DFT results

Q: What does PBE give for trigonal Cu<sub>6</sub>TeSe<sub>5</sub> [P3m1, trigonal] (-1% equibiaxial strain in (0001))?
A: The lattice parameter a is 4.000 Å, the cell parameter along the c axis is 18.02 Å, the D<sub>calc</sub> is 6.011 g/cm3, the average nearest-neighbor distance ⟨d<sub>NN</sub>⟩ is 2.413 Å, the min. Cu–1NN distance is 2.378 Å and the maximum first-shell Cu–neighbour separation r<sub>max</sub> is 2.537 Å.

Task: estimate the PBE result for Cd4Zn4S7Se [P3m1].
Answer: volume per atom 23.5 Å³/atom